Calculated properties

orthorhombic ordered Hf0.25Zr0.25Ti0.5O2 (C222, no. 21), -1.5% [010] uniaxial strain; r2SCAN; longest Hf–X distance (X = first-shell neighbor) 2.133 Å; average lateral strain 0.458 %